Simulation summary

| compound | space group | functional | result |
|---|---|---|---|
| Ta6MnRu5 | Immm | r²SCAN | Ta 5d electron count per atom (filled states) 3.8; band center ε_5d − EF of occupied Ta states -3.46 eV; Mn 3d electron count per atom (filled states) 5.9; band center ε_3d − EF of occupied Mn states -2.05 eV; Ru 4d electron count per atom (filled states) 7.3; band center ε_4d − EF of occupied Ru states -3.66 eV |
| Y3Cu4Sn2Si2 | Immm | r²SCAN | ħω_p (intraband, unscreened) 3.02 eV; minimum unscreened plasma energy over polarizations 2.27 eV; energy of the lowest plasmon mode 14.64 eV; solar-weighted absorptance of an optically thick sample 49 %; visible light transmission (VLT) through a 10 nm film 24 %; bandwidth of hyperbolic dispersion 0.00 eV |
| NiCo3As3S5 | R3 | r²SCAN | Ni-site Vzz -2.39 ×10²¹ V/m²; ηQ(Ni) 0.00; magnitude of e²qQ/h at the Ni site 9.35 MHz; highest ν_NQR(Ni) 4.68 MHz; Co-site Vzz 3.43 ×10²¹ V/m²; ηQ(Co) 0.83 |
| Co5Ru | Cm | r²SCAN | g(EF) 0.65 per eV per atom |